Calculated properties

TaTi<sub>2</sub> (space group P6/mmm, no. 191)
functional: r2SCAN meta-GGA
Ti 3d PDOS at E<sub>F</sub> (states/eV/Ti atom): 0.58
Ta 5d PDOS at E<sub>F</sub> (states/eV/Ta atom): 0.87

In<sub>4</sub>MgSr (space group Immm, no. 71)
functional: r2SCAN meta-GGA
Sr 4d PDOS at E<sub>F</sub> (states/eV/Sr atom): 0.42
In 5s PDOS at E<sub>F</sub> (states/eV/In atom): 0.051
In 5p PDOS at E<sub>F</sub> (states/eV/In atom): 0.32

La<sub>4</sub>GeAsS<sub>2</sub> (space group P2/m, no. 10)
functional: r2SCAN+rVV10
La 5d PDOS at E<sub>F</sub> (states/eV/La atom): 0.38
La 4f PDOS at E<sub>F</sub> (states/eV/La atom): 0.059
Ge 4s PDOS at E<sub>F</sub> (states/eV/Ge atom): 0.001
Ge 4p PDOS at E<sub>F</sub> (states/eV/Ge atom): 0.15
As 4s PDOS at E<sub>F</sub> (states/eV/As atom): 0.001
As 4p PDOS at E<sub>F</sub> (states/eV/As atom): 0.059

GaRhRuZr (space group F-43m, no. 216)
functional: r2SCAN meta-GGA
Zr 4d PDOS at E<sub>F</sub> (states/eV/Zr atom): 0.043
Ru 4d PDOS at E<sub>F</sub> (states/eV/Ru atom): 0.12
Rh 4d PDOS at E<sub>F</sub> (states/eV/Rh atom): 0.087
Ga 4s PDOS at E<sub>F</sub> (states/eV/Ga atom): 0.00
Ga 4p PDOS at E<sub>F</sub> (states/eV/Ga atom): 0.017

CuRu<sub>4</sub>Sc<sub>5</sub> (space group P4/mmm, no. 123)
functional: r2SCAN meta-GGA
Sc 3d PDOS at E<sub>F</sub> (states/eV/Sc atom): 0.45
Ru 4d PDOS at E<sub>F</sub> (states/eV/Ru atom): 0.35
Cu 3d PDOS at E<sub>F</sub> (states/eV/Cu atom): 0.055

Cu<sub>5</sub>HfSc<sub>4</sub> (space group P4/mmm, no. 123)
functional: r2SCAN meta-GGA
Sc 3d PDOS at E<sub>F</sub> (states/eV/Sc atom): 0.78
Hf 5d PDOS at E<sub>F</sub> (states/eV/Hf atom): 1.16
Cu 3d PDOS at E<sub>F</sub> (states/eV/Cu atom): 0.12

W<sub>3</sub>TiP<sub>4</sub> (space group Pm, no. 6)
functional: r2SCAN meta-GGA
Ti 3d PDOS at E<sub>F</sub> (states/eV/Ti atom): 0.88
W 5d PDOS at E<sub>F</sub> (states/eV/W atom): 0.78
P 3p PDOS at E<sub>F</sub> (states/eV/P atom): 0.13

Zr<sub>4</sub>SrTe<sub>8</sub> (space group C2/m, no. 12)
functional: r2SCAN+rVV10
Sr 4d PDOS at E<sub>F</sub> (states/eV/Sr atom): 0.16
Zr 4d PDOS at E<sub>F</sub> (states/eV/Zr atom): 1.04
Te 5s PDOS at E<sub>F</sub> (states/eV/Te atom): 0.004
Te 5p PDOS at E<sub>F</sub> (states/eV/Te atom): 0.11